Simulation summary

r²SCAN on r²SCAN+rVV10 geometries gives a surface Ir atom (bonded to 9 Ir, and to I and Hf of the adsorbate; 1.2 Å below the adsorbate-free surface's top heavy atom) beside reacted HfI4 (split into HfI3 (on Ir and O) and I (on Ir)) on Ir(111), with a quarter layer of O in fcc hollows (2×2) (coverage 0.98 per nm²) (remark: other products may be lower) a net Bader charge of the iridium atom in the ground state of -0.06 e and a Bader charge on core-ionised Ir, counting the hole's positive charge of -0.21 e.